crystal	space group	case	theory	result
RhBi3	Im-3	-	r2SCAN	bulk modulus K 78 GPa
MnAlNbO5	P-1	(10-2) surface	r2SCAN+U	specific surface energy 1.0 J/m2